Within HISS, Au on Ga's site in β-Ga2O3 (C2/m) (on the Ga site with 6 O neighbours at a mean 2.00 Å, net spin 1 μB at charge +1 and 0 μB at charge 0) (remark: the host also self-traps holes; such barriers missed their lab check, and real ones can be far lower) is found to have a classical capture barrier from the configuration-coordinate curves (hole capture at charge 0) of 0.44 eV and a Marcus capture barrier (hole capture at charge 0) of 0.25 eV.
Within DFT-r2SCAN, a W interstitial defect in α-alumina (#167) (spin state with total moment 2 μB for defect charge +2 and 1 μB for defect charge +1) (remark: from an extrapolated curve; such barriers missed their lab check, and real ones can be far lower) is found to have a classical capture barrier from the configuration-coordinate curves (electron capture at charge +2) of 0.43 eV.